{"formula": "Mg₄Ag₃", "sg": "R-3", "case": "neutral antisite magnesium on the silver sublattice, Ag-rich environment, 28 atoms per supercell", "xc": "TM", "remark": "doubtful: it includes the strain energy of another functional's geometry", "E_f [eV]": 0.63}